Calculated properties

SrMgPtGe2 (I-4m2) / BEEF-vdW / electronic density of states near the Fermi level (within about 0.2 eV): 0.356 states/eV per atom / Voigt–Reuss–Hill shear modulus: 38.41 GPa / Hill Young's modulus E_H: 96.09 GPa / second-order elastic constant C11: 112.1 GPa / second-order elastic constant C12: 28.57 GPa / second-order elastic constant C13: 44.41 GPa
Mg2Al2S2Se3 (P-3m1), ε_[1-100] = -1.5%, uniaxial / HSE06+D3 / lowest ω_opt(Γ) (< 0 if imaginary): 36.80 cm^-1